Computed values

| formula | space group | system | theory | remark | result |
|---|---|---|---|---|---|
| C3H3N7S3 | P-1 | at 3 GPa | r2SCAN+D3(BJ) | doubtful | directional harmonic mean hole mass ⟨1/m_h*⟩⁻¹ 2.151 mₑ |
| O9 P2 Ti2 | P21/c, #14 | [010] axis strained uniaxially by +1.6% | r2SCAN | doubtful | directional harmonic mean hole mass ⟨1/m_h*⟩⁻¹ 7.393 mₑ |
| Ag1 Ba1 Sb1 Sr1 | F-43m, #216 | - | HLE17 | - | directional harmonic mean hole mass ⟨1/m_h*⟩⁻¹ 0.263 mₑ; median of the optical transition energies 1.316 eV |
| Cl6 Cs1 V1 | F-43m, #216 | - | LDA | doubtful | directional harmonic mean hole mass ⟨1/m_h*⟩⁻¹ 1.305 mₑ |
| Al1 Rb1 S2 | P42/m, #84 | - | TASK | - | directional harmonic mean hole mass ⟨1/m_h*⟩⁻¹ 1.695 mₑ; median of the optical transition energies 9.447 eV |
| O8 Sr1 Ti1 V2 | P-3m1, #164 | under biaxial strain of +2.4% in the (11-20) plane | PBEsol | doubtful | directional harmonic mean hole mass ⟨1/m_h*⟩⁻¹ 2.079 mₑ |
| Al2 As1 P1 | Pmn21, #31 | [010] axis strained uniaxially by +2.4% | PBEsol | - | directional harmonic mean hole mass ⟨1/m_h*⟩⁻¹ 0.359 mₑ; E(ε) − E(0) 4.324 meV per atom; stress along the uniaxial loading direction (positive for tension) 2.721 GPa |
| Al3 Ga1 O4 | C2, #5 | under biaxial strain of +2% in the (001) plane | PBEsol | - | directional harmonic mean hole mass ⟨1/m_h*⟩⁻¹ 1.136 mₑ; median of the optical transition energies 6.224 eV; E(ε) − E(0) 8.717 meV per atom; average of the two in-plane principal stresses (tension taken as positive) 5.527 GPa |